clean Si(001)-2×1, strained by −3.0% in its plane, reaction Sb (adatom) + Si (top layer) → Sb (top layer) + Si (adatom) (incorporation of an adatom), 2.22 nm² cell / r2SCAN+rVV10 / Hirshfeld charge of the Sb atom (as an adatom) 0.12 e / Hirshfeld charge of the Sb atom (in the top layer) 0.07 e
Si(001)-(2×1):H, reaction GeH3SiH3(g) + H* → SiH3* + GeH4(g) (exchange with a surface group; the two bonds swap partners) at a surface Ge atom next to Ge, 2.36 nm² cell / RPBE//r2SCAN+rVV10 (remark: not checked against measurements) / energy of adsorption of the unreacted species (exothermic taken as negative) 0.39 eV / net energy change from isolated reactants to isolated products -0.10 eV / E(adsorbed products before desorption) − E(separated reactants) 0.13 eV / gaseous product desorption energy -0.23 eV
B3-type GaN with cation-site occupancies of 8.33% Ca and 4.17% Ta, stress-free, one quasi-random Ga42Ca4Ta2N48 cell / LDA (remark: not checked against measurements) / lattice parameter a 4.530 angstrom
alpha-Al<sub>2</sub>O<sub>3</sub> (R-3c), Ru replacing Al, in its lowest form at each charge / r²SCAN (remark: the supercell may bias an open shell's anisotropy; not checked against measurements) / dE_f/dε for biaxial strain in the (001) plane, tension positive, q = 0 -169 meV/% / ∂E<sub>form</sub>/∂ε for [100] uniaxial loading with free lateral relaxation, tensile strain positive, charge 0 -60 meV/%